Simulation summary

According to PET-OMat-S (machine-learned potential), S4 Se1 Te1 W3 (space group No. 44) (remark: doubtful: it includes the strain energy of another functional's geometry) has a formation energy of -0.61 eV/atom. According to r²SCAN+SOC, a sheet of Ir1 Pt2 S6 (space group No. 12) (number of layers: 1) (remark: doubtful: it includes the strain energy of another functional's geometry) has a formation energy of -0.41 eV/atom. According to hybrid DFT (HSE06), Ba1 La5 Sb6 (space group No. 12) (remark: doubtful: it includes the strain energy of another functional's geometry) has a formation energy of -1.40 eV/atom. According to DFT (PBEsol), As2 Na6 O12 Rb3 Sb1 (space group No. 23) has a formation energy of -1.71 eV/atom. At the r²SCAN+D3(BJ) level, a sheet of Zr4Se3Te5 (space group Pm) (1 layer) shows a formation energy of -1.15 eV/atom. According to DFT (r2SCAN), Hg2 Se1 Te1 (space group No. 121) has a formation energy of -0.21 eV/atom. According to DFT (PBEsol), Cd1 Cs2 F6 Li1 (space group No. 225) has a formation energy of -2.35 eV/atom. At the MACE-MPA-0 (machine-learned potential) level, Hf1 Zn1 Zr4 (space group No. 123) shows a formation energy of -0.07 eV/atom. According to DFT (PBEsol), Al1 In7 (space group No. 187) has a formation energy of 0.07 eV/atom. According to r²SCAN+D3(BJ), C2 N2 Nb1 Zr3 (space group No. 187) has a formation energy of -1.38 eV/atom. According to SevenNet-l3i5 (machine-learned potential), Ir1 La2 Ni1 Ru2 (space group No. 12) has a formation energy of -0.37 eV/atom. According to N12, Li2GeF6 (space group P42/mnm) (remark: doubtful: it includes the strain energy of another functional's geometry) has a formation energy of -2.82 eV/atom. According to r²SCAN+SOC, In4 Sc5 Zr1 (space group No. 123) (remark: doubtful: it includes the strain energy of another functional's geometry) has a formation energy of -0.45 eV/atom. According to PET-MAD-S 1.6 (machine-learned potential), Au1 Cu5 (space group No. 65) has a formation energy of -0.02 eV/atom. According to DFT (PBEsol), Y5PdTe4 (space group I4/m) has a formation energy of -1.26 eV/atom. At the DFT (r2SCAN) level, Al2 Mg1 S1 Se3 (space group No. 8) shows a formation energy of -1.21 eV/atom. According to DFT (r2SCAN), Mg2 Pb2 S1 Se2 Te1 (space group No. 2) has a formation energy of -0.93 eV/atom. At the HSE06+D3(BJ) level, a sheet of Ni1 S1 Te1 (space group No. 156) (number of layers: 1) (remark: doubtful: it includes the strain energy of another functional's geometry) shows a formation energy of -0.09 eV/atom. At the DFT (PBEsol) level, Ag2 Cu5 Ni1 (space group No. 160) shows a formation energy of 0.12 eV/atom. At the DFT (r2SCAN) level, N4 Ti1 V3 (space group No. 221) shows a formation energy of -1.38 eV/atom. According to DFT (PBEsol), Ag2 Ca1 In1 (space group No. 194) has a formation energy of -0.32 eV/atom. According to DFT (r2SCAN), As1 O4 Y1 (space group No. 180) has a formation energy of -2.40 eV/atom. At the MS1 level, HfTi3C2N2 (space group P4mm) (remark: doubtful: it includes the strain energy of another functional's geometry) shows a formation energy of -1.32 eV/atom. According to AM05, Al3 N4 Y1 (space group No. 221) (remark: doubtful: it includes the strain energy of another functional's geometry) has a formation energy of -0.94 eV/atom. At the DFT-LDA level, CuGa3AsPTe2 (space group I212121) (remark: doubtful: it includes the strain energy of another functional's geometry) shows a formation energy of -0.22 eV/atom. According to PET-MAD-S 1.6 (machine-learned potential), Ag1 Au5 Zn4 (space group No. 123) has a formation energy of -0.19 eV/atom. According to DFT (r2SCAN), Co1 Ni4 Pt5 (space group No. 123) (remark: doubtful: it includes the strain energy of another functional's geometry) has a formation energy of -0.13 eV/atom. According to hybrid DFT (HSE06), Br3 Cl1 I2 Rb2 Te1 (space group No. 8) has a formation energy of -1.10 eV/atom. According to DFT (PBEsol), AlGa5P2As4 (space group C2/m) has a formation energy of -0.09 eV/atom. At the DFT (r2SCAN) level, Hf1 O6 Sc1 Ta1 (space group No. 102) shows a formation energy of -3.56 eV/atom. At the hybrid DFT (HSE06) level, Ge4 N8 Si1 Sn1 (space group No. 216) shows a formation energy of -0.02 eV/atom. At the DFT (r2SCAN) level, Au1 Pt3 (space group No. 47) shows a formation energy of 0.05 eV/atom.